{"compound": "Ra3Ta2O8", "space_group": "No. 166", "method": "r²SCAN", "electric field gradient (EFG) Vzz at tantalum nuclei [×10²¹ V/m²]": -1.77, "EFG asymmetry parameter η at the Ta site": 0.00, "modulus of the tantalum nuclear quadrupole coupling e²Qq/h [MHz]": 135, "highest pure quadrupole resonance frequency of tantalum [MHz]": 29.0}
{"compound": "La2Ni4ZnP3", "space_group": "No. 115", "method": "r²SCAN", "electric field gradient (EFG) Vzz at lanthanum nuclei [×10²¹ V/m²]": 3.33, "EFG asymmetry parameter η at the La site": 0.36, "modulus of the lanthanum nuclear quadrupole coupling e²Qq/h [MHz]": 16.6, "highest pure quadrupole resonance frequency of lanthanum [MHz]": 3.50, "electric field gradient (EFG) Vzz at zinc nuclei [×10²¹ V/m²]": 0.01}
{"compound": "CsNa2PSe4", "space_group": "I-42m", "method": "r2SCAN+rVV10", "electric field gradient (EFG) Vzz at cesium nuclei [×10²¹ V/m²]": -3.47, "EFG asymmetry parameter η at the Cs site": 0.00, "modulus of the cesium nuclear quadrupole coupling e²Qq/h [MHz]": 0.288, "highest pure quadrupole resonance frequency of cesium [MHz]": 0.062, "electric field gradient (EFG) Vzz at sodium nuclei [×10²¹ V/m²]": 1.09, "EFG asymmetry parameter η at the Na site": 0.00}
{"compound": "hexagonal Y2O2S", "method": "r²SCAN", "electric field gradient (EFG) Vzz at sulfur nuclei [×10²¹ V/m²]": 1.71, "EFG asymmetry parameter η at the S site": 0.00, "modulus of the sulfur nuclear quadrupole coupling e²Qq/h [MHz]": 2.87, "highest pure quadrupole resonance frequency of sulfur [MHz]": 1.44}
{"compound": "ordered Mg0.5Zn0.5Br2", "space_group": "No. 12", "method": "r2SCAN+rVV10", "electric field gradient (EFG) Vzz at magnesium nuclei [×10²¹ V/m²]": 0.134, "EFG asymmetry parameter η at the Mg site": 0.30, "modulus of the magnesium nuclear quadrupole coupling e²Qq/h [MHz]": 0.647, "highest pure quadrupole resonance frequency of magnesium [MHz]": 0.191, "electric field gradient (EFG) Vzz at zinc nuclei [×10²¹ V/m²]": 0.25, "EFG asymmetry parameter η at the Zn site": 0.08}
{"compound": "GdAg3Br6", "space_group": "No. 5", "method": "r2SCAN+rVV10", "electric field gradient (EFG) Vzz at gadolinium nuclei [×10²¹ V/m²]": 1.70, "EFG asymmetry parameter η at the Gd site": 0.36, "modulus of the gadolinium nuclear quadrupole coupling e²Qq/h [MHz]": 52.2, "highest pure quadrupole resonance frequency of gadolinium [MHz]": 26.7}
{"compound": "MgTi2NiIr2Al2", "space_group": "P-4m2", "method": "r²SCAN", "electric field gradient (EFG) Vzz at magnesium nuclei [×10²¹ V/m²]": 0.21, "EFG asymmetry parameter η at the Mg site": 0.02, "modulus of the magnesium nuclear quadrupole coupling e²Qq/h [MHz]": 1.03, "highest pure quadrupole resonance frequency of magnesium [MHz]": 0.309, "electric field gradient (EFG) Vzz at titanium nuclei [×10²¹ V/m²]": -1.35, "EFG asymmetry parameter η at the Ti site": 0.67}
{"compound": "Mg2RhO2(BO3)", "space_group": "Pbam", "method": "r²SCAN", "electric field gradient (EFG) Vzz at rhodium nuclei [×10²¹ V/m²]": 3.22, "EFG asymmetry parameter η at the Rh site": 0.26, "electric field gradient (EFG) Vzz at boron nuclei [×10²¹ V/m²]": 2.69, "EFG asymmetry parameter η at the B site": 0.15, "modulus of the boron nuclear quadrupole coupling e²Qq/h [MHz]": 2.64, "highest pure quadrupole resonance frequency of boron [MHz]": 1.32}
{"compound": "YTiTaO6", "space_group": "No. 14", "method": "r²SCAN", "electric field gradient (EFG) Vzz at tantalum nuclei [×10²¹ V/m²]": -16.0, "EFG asymmetry parameter η at the Ta site": 0.82, "modulus of the tantalum nuclear quadrupole coupling e²Qq/h [MHz]": 1229, "highest pure quadrupole resonance frequency of tantalum [MHz]": 245}
{"compound": "Cs3BiPa2O9", "space_group": "P-3m1", "method": "r²SCAN", "electric field gradient (EFG) Vzz at bismuth nuclei [×10²¹ V/m²]": 0.36, "EFG asymmetry parameter η at the Bi site": 0.00, "modulus of the bismuth nuclear quadrupole coupling e²Qq/h [MHz]": 3.64, "highest pure quadrupole resonance frequency of bismuth [MHz]": 0.606, "electric field gradient (EFG) Vzz at protactinium nuclei [×10²¹ V/m²]": -0.33, "EFG asymmetry parameter η at the Pa site": 0.00}
{"compound": "Y2Nb3Si4", "space_group": "P21/c", "method": "r²SCAN", "electric field gradient (EFG) Vzz at yttrium nuclei [×10²¹ V/m²]": 3.26, "EFG asymmetry parameter η at the Y site": 0.93}
{"compound": "Sr5CaS6", "space_group": "No. 12", "method": "r2SCAN+rVV10", "electric field gradient (EFG) Vzz at calcium nuclei [×10²¹ V/m²]": -0.081, "EFG asymmetry parameter η at the Ca site": 0.57, "modulus of the calcium nuclear quadrupole coupling e²Qq/h [MHz]": 0.080, "highest pure quadrupole resonance frequency of calcium [MHz]": 0.017}